{"formula": "α-cristobalite SiO2(101) with a single-silanol density of 4.9 nm⁻²", "case": "band of the Hf-O stretch of O bonded to C and Hf (mixed with the bend of OH bonded to Hf and Si; one mode per cell) at the reacting site after the step O-HfCl3* + MeOH → O-HfCl2(OMe)* + HCl (earlier: HfCl4 binds at O-H and loses Cl as HCl), cell area 1.6 nm²", "xc": "r2SCAN+rVV10", "remark": "not checked against measurements; the product may have lower forms; less sure, as it couples to atoms that were held", "integrated IR absorption intensity per cell, polarised along the surface normal [km/mol]": 5.1}
{"formula": "otherwise H-terminated Si(001)-2×1", "case": "band of the bend of GeH bonded to Ge and two Si (the lower in wavenumber of 2 such; one mode per cell) at the reacting site after the step H2O(g) → OH* + H* (at the two atoms of one dimer (bare Ge and bare Ge)), cell area 2.4 nm²", "xc": "r2SCAN+rVV10", "remark": "not checked against measurements; the product may have lower forms", "integrated IR absorption intensity per cell, polarised along the surface normal [km/mol]": 0.5}